HSE06 gives a (001) slab of BaAg₄Zn₄ [I4/m] (9.1-Å-thick slab) (remark: doubtful) a density of states within about 0.2 eV of the Fermi level of 0.352 states/eV per atom.

HSE06 gives the (010) surface of Ni2SnSb [Pbcm] (10.2 Å film) a density of states within about 0.2 eV of the Fermi level of 0.433 states/eV per atom.

LDA gives a (100) slab of Cs₂IrCl₄Br₂ [I4/mmm] (7.4-Å-thick slab) a density of states within about 0.2 eV of the Fermi level of 0.930 states/eV per atom, a spin polarisation near the Fermi level of -65.05 % and a largest spin moment on one atom of 0.557 μB.

PBEsol gives a (110) film of Sc2ZrZn (about 9 Å thick (on the ordered crystal's own axes), with Y for the outermost Sc) a density of states within about 0.2 eV of the Fermi level of 1.083 states/eV per atom.

r2SCAN+rVV10 gives a (110) slab of Heusler NbNi₂Sn (8.7-Å-thick slab) a density of states within about 0.2 eV of the Fermi level of 0.549 states/eV per atom.

MS1 gives a (110) slab of Ir₃InAl₂ [P4/mmm] (6.3-Å-thick slab) a density of states within about 0.2 eV of the Fermi level of 0.676 states/eV per atom.

LDA gives La₃Au₂As₄ [C2/m] a density of states within about 0.2 eV of the Fermi level of 0.316 states/eV per atom.

PBEsol predicts that a (100) slab of MoPt₄ [I4/m] (9.3-Å-thick slab) has a density of states within about 0.2 eV of the Fermi level of 0.879 states/eV per atom.

v2-sregTM gives a (101) film of CuInSn (about 11 Å thick ({111} on the underlying cubic axes)) (remark: doubtful) a density of states within about 0.2 eV of the Fermi level of 0.381 states/eV per atom.

PBEsol predicts that a (101) slab of Mg₂PdSn₂ [I4₁/amd] (9.1-Å-thick slab) has a density of states within about 0.2 eV of the Fermi level of 0.220 states/eV per atom.

PBEsol predicts that YCu₄ [I4/mmm] has a density of states within about 0.2 eV of the Fermi level of 0.446 states/eV per atom.

PBEsol predicts that a (111) film of VPd₃ (approximately 11 Å thick, with Ni on the outermost Pd sites) has a density of states within about 0.2 eV of the Fermi level of 1.051 states/eV per atom, a spin polarisation near the Fermi level of 62.90 % and a largest spin moment on one atom of 1.637 μB.

r²SCAN gives the (110) surface of HfAlC2 [P4/mmm] (11.3 Å film) a density of states within about 0.2 eV of the Fermi level of 0.571 states/eV per atom.

r2SCAN+rVV10 predicts that NiCu₄Al₂ [R3m] has a density of states within about 0.2 eV of the Fermi level of 0.371 states/eV per atom.

SOGGA predicts that a (010) slab of MnFe₂Co₃ [Cmmm] (8.0-Å-thick slab) has a density of states within about 0.2 eV of the Fermi level of 1.119 states/eV per atom, a spin polarisation near the Fermi level of -27.89 % and a largest spin moment on one atom of 3.185 μB.

HSEsol predicts that Ca₂Mg₄Zn [R-3m] has a density of states within about 0.2 eV of the Fermi level of 0.440 states/eV per atom.